Calculations on hexagonal Sr₆RhGa₂ (101̄0) (P6̄2m, hexagonal) (film thickness 15.3 Å) with r²SCAN+SOC yield a workfunction of 2.4 eV.
Calculations on a neutral Mg-on-Hg antisite in MgHgS2 (R-3m) (28-atom cell) with PBEsol yield a calculated widest band gap in the vicinity of the Fermi level of 1.457 eV and a calculated HOMO-LUMO energy gap ΔEHL of 1.457 eV.
With LDA, we obtain for hexagonal Zr₅Sn₃Si (P6₃/mcm, hexagonal) a DOS near EF (about ±0.4 eV) of 0.599 states/eV per atom.
Calculations on the (100) surface of AgZn2BO4 (I-42m) (7.1 Å film) with r2SCAN yield an E_vac − E_VBM of 6.7 eV.
With r²SCAN+D3(BJ)-ATM, we obtain for a neutral Nb(W) center (next to 4 Mo, 2 Nb and 2 W) in orthorhombic Nb₃W₃Mo₂ (Immm, orthorhombic) (cell size N_atoms = 32) a DOS near EF (about ±0.4 eV) of 0.530 states/eV per atom.
Calculations on pyrite-type platinum(IV) oxide (0 0 1) (film thickness 9.8 Å) with PBEsol yield an E_vac − E_VBM of 6.4 eV.
With PBEsol, we obtain for Si substituting for B (site 1 of 2) in InAl3B2As6 (P1) (1 in 4) a substitutional energy of -1.0 eV.
With HSE06, we obtain for a Ge(Bi) center in orthorhombic Cs₄Au₂AsBi (Amm2, orthorhombic) (1 out of 4) a lattice parameter a of 7.200 Å, a b-axis lattice constant of 11.46 Å, a lattice constant c of 7.935 Å, an average of the 2 shortest interatomic distances from the doping site of 2.504 Å and a lattice volume change on a per-atom basis of -1.429 %.
Calculations on tetragonal Pt₄Ni₅ (1 0 0) (I4/mmm, tetragonal) (film thickness 7.8 Å) with HSE06 (remark: doubtful: the cells may be in different spin or electronic states, so their differences needn't come from the stated change) yield a DOS near EF (about ±0.2 eV) of 0.280 states/eV per atom, a DOS spin polarization near EF of -18.31 % and a maximum spin magnetic moment on a single atom of 1.358 μB.
Calculations on rhombohedral RbNaLiAsCl₆ (R3, rhombohedral) with MS-B86bl (remark: doubtful) yield an effective mass of electrons of 1.68 m0.
Calculations on an Y(Sr) center in tetragonal BaSrMnO₄ (I4mm, tetragonal) (1 out of 4) with PBEsol+DMFT yield a largest paramagnetic-state d-shell local moment at long times of 3.322 μB and a maximum instantaneous local moment of a d shell of 3.501 μB.
With HISS, we obtain for Rh substituting for Mn in Heusler MnCo2Si (Fm-3m) (1 in 8) a DOS near EF (about ±0.4 eV) of 0.271 states/eV per atom, a DOS spin polarization near EF of -0.61 %, a total magnetic moment per cell of 42.01 μB and a maximum spin magnetic moment on a single atom of 3.666 μB.
With HSE06, we obtain for cubic ZrCo₂Al (1 1 0) (Fm3̄m, cubic) (film thickness 8.5 Å) (remark: doubtful: it includes the strain energy of another functional's geometry) a γ_surf of 2.0 J/m².
With PBEsol, we obtain for monoclinic Ir₂As₂TeSe (P2₁, monoclinic) a formation energy of -0.5 eV per atom.
Calculations on HfTl2Ga (Fmmm) with PBEsol yield a mean atomic volume of 21 Å^3/atom.
Calculations on hexagonal ZrTiAs₂ (112̄0) (P6₃mc, hexagonal) (film thickness 9.2 Å) with LDA (remark: doubtful: it includes the strain energy of another functional's geometry) yield a γ_surf of 1.7 J/m².